Calculated properties

- Al in Fm-3m, #225, random substitution of aluminum by tungsten, N_defects/N_sites = 2.9/100: PBEsol typical W–W nearest-neighbor distance 4.33 Å, typical dNN(W→Al) 2.74 Å, typical Al–Al nearest-neighbor distance 2.80 Å